{"formula": "monoclinic InAl3Ga2N6", "sg": "No. 8", "case": "-3% biaxial strain parallel to (001)", "xc": "HSEsol", "calculated band gap [eV]": 3.84}
{"formula": "orthorhombic In2Al3As3P2", "sg": "No. 44", "xc": "r2SCAN meta-GGA", "V/N [Å3/atom]": 24.0}
{"formula": "cubic BaSr2Mg", "sg": "No. 225", "xc": "HSE06 hybrid DFT", "calculated band gap [eV]": 0.00}
{"formula": "tetragonal ruthenium tetraoxide (RuO4)", "sg": "No. 121", "xc": "r²SCAN+D3(BJ)", "V/N [Å3/atom]": 15.0}
{"formula": "orthorhombic Cs2AsNO6", "sg": "No. 25", "xc": "DFT-LDA", "remark": "doubtful: it includes the strain energy of another functional's geometry", "ΔE_f [eV/atom]": -1.42}
{"formula": "orthorhombic VCo2", "sg": "No. 71", "xc": "MACE-MPA-0 (machine-learned potential)", "ΔE_f [eV/atom]": -0.07}
{"formula": "tetragonal Al4GeSb2Te", "sg": "No. 121", "xc": "DFT-LDA", "V/N [Å3/atom]": 27.1}
{"formula": "monoclinic SrCaO4", "sg": "No. 5", "case": "+1.5% biaxial strain parallel to (001)", "xc": "DFT (PBEsol)", "ΔE vs. the undeformed cell [meV/atom]": 2.385, "direction-averaged in-plane stress σ_ip (positive for tension) [GPa]": 2.064}
{"formula": "hexagonal molybdenum monophosphide", "case": "(0001) in-plane biaxial strain of +1.5%, no out-of-plane cell relaxation", "xc": "r2SCAN meta-GGA", "basal-plane ρλ [10⁻¹⁶ Ω m²]": 13.19, "ρλ along the c-axis [10⁻¹⁶ Ω m²]": 9.383, "ΔE vs. the undeformed cell [meV/atom]": 9.611, "direction-averaged in-plane stress σ_ip (positive for tension) [GPa]": 6.823}
{"formula": "trigonal KYS2", "sg": "No. 164", "xc": "r2SCAN meta-GGA", "ΔE_f [eV/atom]": -2.16}
{"formula": "trigonal RbHgScF6", "sg": "No. 149", "case": "-2.4% uniaxial deformation along [11-20]", "xc": "vdW-DF-C09", "V/N [Å3/atom]": 18.6}
{"formula": "rhombohedral Al3BSb4", "sg": "No. 160", "xc": "HSE06 hybrid DFT", "V/N [Å3/atom]": 26.5}